Ca₈PdSn₂ (space group C2/m, no. 12) by r²SCAN → bulk modulus 30 GPa